DFT results

r2SCANh+SOC run on Pb2HgSn2S5 in R-3m finished: calculated bandgap = 0.59 eV
HSE06 run on LiCdPTe4 in I-4, -1.6% uniaxial strain along [110] finished: frequency of the lowest Γ-point optical mode (negative values denote imaginary frequencies) = 27.62 1/cm